Compound & Theory & Calculated bandgap [eV] \\
\hline
anti-Ruddlesden–Popper Ca4As2O & HSE & 1.92 \\